Compound, Space group, Theory, Result
Zr₂FeSi, "Amm2, no. 38", r2SCAN, "resistivity × MFP, worst axis 63.4 ×10⁻¹⁶ Ω m²"
orthorhombic cupric selenide, -, r2SCAN+rVV10, "resistivity × MFP, worst axis 29.2 ×10⁻¹⁶ Ω m²"
YCu₃P₂, "C2/m, no. 12", r2SCAN, "resistivity × MFP, worst axis 53.2 ×10⁻¹⁶ Ω m²"
Ba₆RhPd₂Au, "R3, no. 146", r2SCAN, "resistivity × MFP, worst axis 54.4 ×10⁻¹⁶ Ω m²; degree of spin polarization of the current -22 %"
BaSrAgGe₃, "Fmmm, no. 69", r2SCAN, "resistivity × MFP, worst axis 176 ×10⁻¹⁶ Ω m²"
LaNi₃P₂, "C2/m, no. 12", r2SCAN, "resistivity × MFP, worst axis 22.2 ×10⁻¹⁶ Ω m²; degree of spin polarization of the current 9 %"
iron monoaluminide, "Cm, no. 8", r2SCAN, "resistivity × MFP, worst axis 51.5 ×10⁻¹⁶ Ω m²"
Ca₈Mg, "I4/mmm, no. 139", r2SCAN, "resistivity × MFP, worst axis 20.4 ×10⁻¹⁶ Ω m²"